Calculated properties

When CoFe [Imma] is calculated with PBEsol, the formation energy is -0.01 eV/atom.